Computed values

- ZnNi2Sc (P4/mmm): PET-OMat-S (machine-learned potential) (remark: without LO-TO splitting) highest phonon wavenumber at q = 0 (without LO–TO splitting) 291 cm⁻¹
- MgLi2SiS4 (I-4), -1% (001) biaxial strain: PBEsol (remark: doubtful) directional harmonic mean hole mass ⟨1/mh*⟩⁻¹ 1.443 m_e
- AuCuNi5Ir (Immm): MACE-MPA-0 (machine-learned potential) atomic volume 12 Å^3/atom
- Mo6BaKSe6 (P-6), at the lattice parameters of KBaMo6Te6: PBEsol calculated energy gap 0.0 eV